According to r2SCAN+rVV10, bis(ethylcyclopentadienyl)ruthenium adsorbed on a full inhibitor layer of bis(dimethylamino)dimethylsilane (bound by SiMe2(NMe2)2 + H* → SiC4H12N* + C2H7N; 2.3 per nm²), less one molecule per cell, on hydroxylated (-111) surface of monoclinic ZrO2, with 4.5 bridging OH groups per nm² (A = 1.33 nm² per cell) has a nearest-neighbour distance from the molecule's C to surface Zr of 3.24 Å, a z-position of the precursor Ru relative to the top heavy atom of the undisturbed layer of 0.8 Å and a Bader charge of the adsorbate of 0.01 e.